amorphous carbon hydrogenated to 36 at.% H (model composition C96H54), reaction C-C + HBr → C-Br + H-C of one molecule with one C-C bond, at one 1.57 Å bond picked as typical, with the attacked C bonded to 1 H and 3 C, and the leaving C to 4 C at angles of 98°, 104° and 121° to the bond, with the molecule beside it, before it reacts
functional: r2SCAN+rVV10
remark: the glass is a bond-switching model
distance from the attacked C to the leaving C: 1.56 Å
distance from the attacked C to the molecule's Br: 3.14 Å
distance from the molecule's Br to the transferred H: 1.49 Å
distance from the leaving C to the transferred H: 5.03 Å